DFT results

r2SCAN run on AgCu2MgO2(SeO4)2 [P1] finished: shear modulus = 20.2 GPa, Young's modulus = 53.7 GPa, Poisson ratio = 0.33, density = 4.49 g/cm³, hydrostatic bulk modulus = 43.2 GPa, universal anisotropy index = 2.4
r²SCAN+rVV10 run on As2Te2S [R-3m] finished: shear modulus = 23.4 GPa, Young's modulus = 58.1 GPa, Poisson ratio = 0.24, density = 5.66 g/cm³, hydrostatic bulk modulus = 32.5 GPa, universal anisotropy index = 2.7